DFT-PBEsol gives In₄Cu in I4/mmm a heat of formation of 0.08 eV/atom. MACE-MPA-0 (machine-learned potential) gives PbSiGe₂ in P4̄m2 (with the lattice vectors of SnSiGe₂) an elastic stiffness coefficient c44 of 24.37 GPa, a Voigt-Reuss-Hill Poisson ratio ν_VRH of 0.372, an isotropic aggregate VP of 3.738 km/s, an isotropic aggregate VS of 1.690 km/s and a θD^el of 194.0 K. PET-OMat-S (machine-learned potential) predicts that ZrSiC₂ in R3m (biaxial ε∥ = +3%, (0001) plane) (remark: without LO-TO splitting) has a highest phonon wavenumber at q = 0 (without LO–TO splitting) of 728 1/cm. DFT (LDA) predicts that Pb₃Sn₃C₄Ge₂ in P3m1 has a density of states within about 0.4 eV of the Fermi energy of 0.211 states/eV per atom.